First-principles data

At the HSE level, Gd₃CuO₆ in P1̄ shows a computed band gap E_g of 1.85 eV.
According to r²SCAN, BaSnN₂ in I4̄2d has a lattice constant a of 6.135 Å, a cell parameter along the c axis of 7.884 Å, a ρ of 6.359 g cm⁻³, a mean NN distance of 2.249 Å and an average distance from Ba to its 4 nearest neighbors of 2.753 Å.
According to HSE, KLaTi₂O₆ in C2/m has a computed E_g^dir of 5.201 eV and a directionally averaged hole effective mass (harmonic mean) of 1.371 m_e.
At the optPBE-vdW level, Cu4Sn2Se3STe2 in P1 shows a mean atomic volume of 25.6 Å³ per atom.
According to PET-OMAD-S+D3(BJ) (machine-learned potential), Al₆P₂As₃Sb in Pmm2 (remark: without LO-TO splitting) has a highest optical phonon frequency at Γ of 440 cm^-1.
At the HSE level, MgSi₂ in R3̄m shows a density of states within about 0.2 eV of the Fermi energy of 0.222 states/eV per atom and a mean carrier speed at the Fermi energy of 8.598 10⁵ m/s.
According to DFT-LDA, PtAgC₄N₄ in Cmcm (with the lattice vectors of NiAgC₄N₄) has a density of states within about 0.4 eV of the Fermi energy of 0.275 states/eV per atom.
At the SOGGA level, AgRuGa in Pmmm shows a mean atomic volume of 17.6 Å³ per atom.
At the r2SCAN+SOC level, Ga₅AlSb₆ in P31m shows a computed E_g^dir of 0.226 eV.
At the GGA-PBEsol level, Pd3Al in P63/mmc shows a formation energy per atom of -0.62 eV atom⁻¹.
According to GGA-PBEsol, V₄Cr₂N₃ in C2 has an average distance from the Cr site to its 3 nearest neighbors of 1.938 Å.
At the r²SCAN level, InAlN₂ in R3̄m (+1.6% (112̄0) biaxial strain) shows a cell parameter along the c axis of 15.53 Å, a ρ of 6.597 g cm⁻³, a mean NN distance of 2.143 Å, a minimum first-shell coordination distance d_min of N of 2.088 Å, a longest center-to-vertex distance in the N coordination polyhedron of 2.309 Å and a perpendicular strain ε_⊥ along the (112̄0) normal of -0.826 %.